DFT results

Crystal, Symmetry, Case, Method, Remark, Largest spin moment on one atom [μB]
orthorhombic Ba2Ni3O5, "Immm, #71", keeping the Ba2Cu3O5 lattice, r²SCAN, doubtful: two programs disagree under PBEsol, 1.621